At the BEEF-vdW level, TiNb5CoNi5 [Imm2] shows a density of electronic states g(E) within roughly 0.4 eV on either side of the Fermi level of 1.036 states/eV per atom.

At the PET-OMAD-S (machine-learned potential) level, Rh₂PtIn [I4/mmm] shows a formation energy from the elements of -0.19 eV/atom.